Computed values

Within HSE03, a neutral In vacancy (next to 1 In and 3 Se) in In2GaSe3 (C2/m) (36-atom cell) is found to have a calculated gap between filled and empty levels of 0.686 eV, a net spin moment of the cell of 1 μB and a largest spin moment on one atom of 0.437 μB.

NiNbZrP (P21/m) was studied in r²SCAN+rVV10, where its formation energy equals -0.95 eV/atom.

the WTa2C3(001) surface (I4/mmm) (6.6 Å thick) was studied in HSE03 (remark: doubtful: it includes the strain energy of another functional's geometry), where its surface energy equals 1.51 J/m2.

Within PBEsol+DMFT, the Ga2CoTi(001) surface (Cmcm) (6.2 Å thick) is found to have a largest lasting moment of a d shell in the paramagnet of 0.242 μB, a largest instantaneous moment of a d shell of 1.644 μB and a mass enhancement of the quasiparticles of 1.295.